Ti on Al's site with added H near the interface of amorphous Al2O3 on amorphous InGaZnO4, 1.3 Å into the amorphous Al2O3 from interface 1; HSE06 (remark: one site in one model; the passivant doesn't stay bonded at the defect; its depth differs with its charge; this method missed its lab check); one third of the trace of the 47Ti hyperfine tensor A, atom with the most spin, charge state +1 41.7 MHz